Calculations on a Si atom (bonded to H and 3 Cl, and to N of the surface) of intact adsorbed SiHCl3 on Si(100)-(2×1) with every dimer capped by one NH2 and one H, the NH2 groups aligned on one side of the row (adsorbed at an areal density of 0.85/nm²) with r²SCAN+rVV10 yield a silicon–hydrogen bond length of 1.48 angstrom, a length of the shortest silicon–chlorine bond of 2.07 angstrom, a largest bonded Si–Cl distance of 2.16 angstrom, an adsorbate–surface Si–N bond length of 2.06 angstrom and a Δz above the uppermost heavy atom of the adsorbate-free surface of 1.3 angstrom.